## SrRuGe3(1 0 0) slab [I4mm], 8.9 Å film
DFT-HSE06 results
computed band gap: 0.0 eV